We ran PBE0-D3(BJ)//ωB97X-D3(BJ) (ωB97X-V for some structures) on the gas-phase oxidative addition NiCl2 + CH4 → NiH(CH3)Cl2 (remark: the same calculation in ωB97M-V missed its lab check on transition metals' reaction enthalpies; a species has a lower, rearranged form) and found that its ΔrH(298 K) is 176.5 kJ/mol.
When the etch step Cl(g) → Cl (on the site's own Si), with the surface's Ge-Si parted (the first reaction of Cl• near the Si-Si back bond of (*Ge)(*Si)SiCl2; once the site has reacted with 1 Cl2) on (100)-(2×1) Si0.5Ge0.5 with one Cl on each dimer atom (1.22 nm² supercell) is calculated with RPBE//r²SCAN+rVV10 (remark: not checked against measurements; includes the strain of a crowded layer; one random arrangement of the alloy; without the halogen atom's spin-orbit coupling), the adsorption energy of the unreacted molecule (negative = exothermic) is -0.09 eV and the reaction energy relative to the separated reactants is -1.63 eV.
We ran HSE06 on O on N's site next to Si on Al's site in wurtzite AlN in P63mc (charge -1, spin 1/2, about Cs symmetry, nucleus: Al with 4 N at 1.86 to 1.89 Å, 3.04 Å from the atom with the most spin, mean of 2 alike) (remark: the isotropic part lacks core polarization) and found that its isotropic component of the aluminum-27 hyperfine interaction is 24.3 MHz and its ²⁷Al anisotropic hyperfine constant b (A∥ = a + 2b) is 0.99 MHz.
We ran PBEsol at r²SCAN's lattice on a F self-interstitial neighboring Na substituting for Ca in fluorite CaF2 (charge 0, Cs symmetry, local vibrational mode: the 2nd highest of 3, mainly a stretch of Ca-F) (remark: the structure may be metastable in r2SCAN; the structure changed as it relaxed; may lie within the host's longitudinal optical band) and found that its harmonic vibrational frequency (72-site supercell, single k-point) is 450 cm⁻¹.
We ran PBE0-D3(BJ)//ωB97X-D3(BJ) on the reactant complex of the gas-phase protolysis NiCl2 + (CH3)3CNH2 → Ni((CH3)3CNH)Cl + HCl (triplet) (remark: not checked against measurements) and found that its enthalpy at 298 K with respect to the infinitely separated reactants is -143.0 kJ/mol.
When Y substituting for Zr in monoclinic ZrO2 in P21/c (charge 0, spin 1/2, about C1 symmetry, nucleus: Y with 7 O at 2.17 to 2.37 Å, part of the defect, 2.37 Å from the atom with the most spin) is calculated with DD-PBE0 on HSE06 geometries (remark: a lower, rearranged state exists; the isotropic part lacks core polarization), the ⁸⁹Y isotropic hyperfine coupling constant is 3.16 MHz and the ⁸⁹Y uniaxial hyperfine constant (A∥ − a_iso)/2 is 0.11 MHz.
We ran r²SCAN on substitutional Sb in Os in P63/mmc and found that its q_Bader(Sb) is 0.70 e, its atomic magnetic moment of antimony is 0 μB, its relaxation volume ΔV_rel is 5.2 Å3 and its shortest antimony-osmium distance is 2.74 angstrom.
We ran HSE06 on r²SCAN+rVV10 geometries on O-deficient, N-doped monoclinic Hf0.5Zr0.5O2 (P21/c), 3.12% of anion sites holding N and 1.56% of O sites empty for charge neutrality (epitaxially strained to the (111) plane of the polar phase at 0% biaxial strain, in its own lowest-energy orientation, single Hf16Zr16O61N2 SQS) (remark: not checked against measurements; the monoclinic phase is strongly distorted) and found that its relative energy (polar Pca2_1 film = 0) is 9.7 meV per formula unit.
We ran r²SCAN on the recoil ejection of O from the surface of adsorbate-free monoclinic WO3(001) (outermost O coordinated to 1 W of the surface, kicked straight out along the normal, lateral cell area 1.08 nm², 0 K) and found that its initial length of the O–W bond to the surface is 1.69 angstrom, its q_Bader of the kicked O (before the kick) is -0.68 e and its mean partial charge from Bader analysis on the tungsten attached to it before momentum transfer is 2.75 e.
When an O atom (bonded to 3 In and 1 Zn; 2.74 Å from the defect) at an O vacancy holding one H (charge -1; as H on metal; the missing O was bonded to 3 In; nearest metals In at 1.8 Å, In at 2.1 Å, In at 2.7 Å, In at 3.5 Å and In at 3.6 Å) in indium zinc oxide (amorphous, 2 In per 1 Zn) is calculated with r²SCAN (remark: not checked against measurements; a learned potential made the glass; it may ionize in a larger cell; metals trap two of the electrons, and in HSE06 such forms are almost never as stable as charge +1; without the cell's charged background, about 0.2 eV higher per unit of positive charge; with the core hole its sign may differ), the initial-state O 1s core-level binding energy shift relative to the O average in the defect-free film is -0.20 eV and the defect-induced initial-state shift in the O 1s binding energy of the same atom is 0.00 eV.
When vacancy-assisted Cr migration in ZrC in Fm-3m (substitutional on the Zr site, paired with V_Zr) is calculated with r²SCAN (remark: this method missed its lab check; a lower path may be missing), the activation energy of diffusion at a fixed vacancy concentration is 3.70 eV.
We ran r²SCAN on interstitial O near the Si(110)/SiO2 interface (5.7 Å from interface 2 inside amorphous SiO2, coordinated by 1 H + 1 O in the 0 charge state and by 1 H + 1 Si in the -2 state) (remark: one site in one model; one charge is only metastable; the defect moves or rebonds away from this site; not converged with the cell's size; the same calculation in HSE06 missed its lab check) and found that its trap energy ET − EV for the -1/-2 transition, referenced to the Si valence band is -0.15 eV.
When the H interstitial neighboring Sc substituting for Mg in MgO in Fm-3m (charge +1, spin 1/2, about C3v symmetry, nucleus: O with 1 H at 1.98 Å, 5 Mg at 2.08 to 2.23 Å and 1 Sc at 2.13 Å, 1.98 Å from the atom with the most spin, mean of 3 alike) is calculated with r²SCAN on HSE06 geometries (remark: this charge is never the stable one; in a test radical the isotropic part was over 25% off the all-electron value), the isotropic hyperfine parameter a for ¹⁷O is -59.4 MHz and the ¹⁷O anisotropic hfi parameter (A∥ − a)/2 is -16.9 MHz.
We ran r²SCAN ΔSCF on a Ga atom (with a share of the trapped electrons; neighbours O at 1.91, 2.09, 2.18 and 2.27 Å; nearest metal Zn at 2.58 Å; 1.52 Å from the defect) at an O vacancy with one H 2.4 Å away (charge -1; as H on metal; the missing O was bonded to 2 Ga and 1 Zn; the metals nearest to the vacant site are Ga at 1.5 Å, Zn at 1.7 Å, Ga at 2.1 Å, Ga at 2.6 Å and Ga at 2.9 Å) in gallium zinc oxide (amorphous, 5 Ga per 1 Zn) (remark: not checked against measurements; a learned potential made the glass; metals trap two of the electrons; without the cell's charged background, about 0.2 eV higher per unit of positive charge) and found that its Ga 2p XPS binding energy shift vs. the mean over Ga atoms in the defect-free film is -0.43 eV.
We ran RPBE//rev-vdW-DF2 on the reaction AlI3* → AlI2* + I* on Al/Ni-terminated NiAl(110) precovered with 7.5 Cl per nm² (0.94 nm² cell) (remark: it may split as it lands; the saddle has no imaginary mode on a rigid slab) and found that its reaction barrier measured from the adsorbed reactant is 0.51 eV.
When the band of the O-H stretch of hydrogen-bonded OH bonded to Si (the higher in wavenumber of 2 such; one mode per cell) at the reacting site after the step O-H* + SiMe3(OMe) → O-SiMe2(OMe)* + CH4 on α-cristobalite SiO2(101) with 4.9 single silanols per nm² (1.6 nm² cell) is calculated with r²SCAN+rVV10 (remark: the product may have lower forms), the d_avg of the bonds involved in the stretching mode is 0.973 angstrom, the longitudinal Cartesian force constant between the bonded atoms is 43.8 eV/Å² and the H···O hydrogen-bond length is 1.88 angstrom.
When an ordered monolayer of the phosphonic acid C10H6F17O3P (R-PO(OH)2 → RPO3* + H2, R = 1H,1H,2H,2H-perfluorodecyl) on bare (111)-oriented aluminum surface (surface density 2.9 molecules per nm², 1 in each cell) is calculated with BEEF-vdW on rev-vdW-DF2 geometries (remark: not checked against measurements), the Φ_bare is 4.26 eV.
When the reaction AlCl3(py)* + pyridine(g) → AlCl3(py)2* (py = pyridine) at a top Al atom (originally bonded to 3 O) on clean α-Al2O3(0001) surface (1.37 nm² supercell) is calculated with RPBE//r²SCAN+rVV10 (remark: not checked against measurements; a state may be metastable; crowded by its periodic images), the ΔE_uptake of the ligand is 0.54 eV.
We ran TASK on Si on Ga's site with added H near the interface of Al2O3 on GaN(0001) (Ga-face GaN(0001)/Al2O3, interface no. 1, 6.1 Å on the GaN side) (remark: one site in one model; one charge is only metastable; the passivant doesn't stay bonded at the defect; the same calculation in HSE06 missed its lab check) and found that its trap energy ET − EV for the +2/+1 transition, with respect to the GaN valence band is 3.15 eV.
When Al(CH3)ClI* dissociating to Al(CH3)I* + Cl* on Al/Cu-terminated θ-CuAl2(101) is calculated with r²SCAN+rVV10//rev-vdW-DF2 (remark: this method puts whole depositions too far uphill), the ΔEr (each adsorbed species calculated separately) is -0.01 eV.
When I substituting for Sb in zinc-blende AlSb (dopant-favourable growth limit, (Δμ_I, Δμ_Sb) = (-1.06, -0.48) eV with respect to the elements) is calculated with r²SCAN+rVV10 with HSE06 band edges (remark: not checked against measurements), the formation energy E_f of the defect with charge +2 for a Fermi level at the top of the valence band is 0.51 eV, the formation energy E_f of the defect with charge +1 for a Fermi level at the top of the valence band is 1.74 eV, the formation energy E_f of the defect with charge 0 for a Fermi level at the top of the valence band is 2.93 eV, the formation energy E_f of the defect with charge -1 for a Fermi level at the top of the valence band is 4.76 eV, the formation energy E_f of the defect with charge -2 for a Fermi level at the top of the valence band is 6.56 eV and the formation energy E_f of the defect with charge -3 for a Fermi level at the top of the valence band is 8.88 eV.
When polar orthorhombic (Pca21) Hf0.5Zr0.5O2 with Er on 6.25% of the cation sites and compensating vacancies on 1.56% of the O sites ((111) film at -2% biaxial strain, one quasi-random Hf15Zr15Er2O63 cell, lowest unconstrained path found for polarization reversal in 32 formula units) is calculated with PBEsol (remark: not checked against measurements), the ferroelectric switching barrier is 30.8 meV per formula unit.
We ran r²SCAN+rVV10 on the reaction O-H* + SiH3(NiPr2) → O-SiH3* + HNiPr2 (first ligand exchange) on bixbyite-structure Y2O3(111) surface hydroxylated with 3.1 bridge-bonded OH per nm² (1.94 nm² supercell) (remark: this method missed its lab check on barriers; a higher saddle may lie on the way) and found that its energy barrier measured from the adsorbed state is 0.93 eV, its ΔE‡ measured from the infinitely separated reactants is -0.42 eV and its reverse activation energy from the adsorbed products is 0.57 eV.
When the gas-phase ion-pair formation e⁻ + SiPhF2 → SiPhF⁺ + F⁻ + e⁻ is calculated with CCSD(T)//ωB97X-D3(BJ) (remark: not checked against measurements), the thermochemical reaction threshold ΔE(0 K) is 10.13 eV.